Task: estimate the r2SCAN+rVV10 result for the (213̄0)-plane 180° domain wall of wz-GaN (IDB* with kinks 2.5 u.c. apart, migration step = shift of the existing kinks, -3% biaxial strain ⊥ c).
Answer: mean Ga bond length in the bulk-like region of a domain 1.915 angstrom, d_mean(Ga) at the domain wall 1.906 angstrom and mean Ga bond length at the transition state for domain-wall motion 1.902 angstrom

Q: What does r2SCAN+rVV10 give for the (101̄0)-plane 180° domain wall of wz-GaP (zigzag-type domain wall, IDB* configuration, strained biaxially by +3% transverse to the polar axis)?
A: The mean Ga bond length in the bulk-like region of a domain is 2.394 angstrom, the d_mean(Ga) at the domain wall is 2.392 angstrom and the mean Ga bond length at the transition state for domain-wall motion is 2.377 angstrom.